RPBE//rev-vdW-DF2 predicts that H loss from Si3H8* to give SiH3SiH2SiH2* and H* on the Si-terminated (110) facet of Mo3Si already carrying 8.9 Cl adatoms per nm² (in-plane cell area 1.35 nm²) (remark: the surface itself rearranges; the layer rearranges into a higher form than its reference, and a lower one may exist; an adsorbed state may be short-lived; the barrier may be too high, as the path starts above the reactants' lowest state; the saddle has no imaginary mode on a rigid slab; the barrier may be too low, as DFT didn't follow the whole path) has a reverse activation energy relative to the separately adsorbed products of 1.35 eV.

RPBE//rev-vdW-DF2 gives the reaction Si3H8* → SiH3SiHSiH3* + H* on Ru/Si-terminated CsCl-type RuSi(110) precovered with 14.4 Si per nm² (0.97 nm² cell) (remark: the surface itself rearranges) a reverse activation energy relative to the separately adsorbed products of 1.20 eV and an ETS relative to the gas-phase reactant of 0.96 eV.

rev-vdW-DF2 gives H2_ads → 2 H_ads on Mo(321) (N(CH3)2 precoverage = 3.6 nm⁻²) (in-plane cell area 1.11 nm²) (remark: this method missed its lab check on clean surfaces' barriers) a reverse activation energy relative to the separately adsorbed products of 1.37 eV, an ETS relative to the gas-phase reactant of -0.29 eV and a difference in gas-referenced transition-state energy between the covered and clean surfaces (covered − clean) of 0.11 eV.

RPBE//rev-vdW-DF2 predicts that H2O(a) → OH(a) + H(a) on Rh(211) precovered with 1.7 hexafluoroacetylacetonato ligands/nm² (1.78 nm² cell, hfac: hexafluoroacetylacetonate) (remark: the layer has a lower arrangement that the search missed; counts from the reactant's rearranged layer; the search may have missed a lower arrangement of the layer) has a reverse activation energy relative to the separately adsorbed products of 1.21 eV.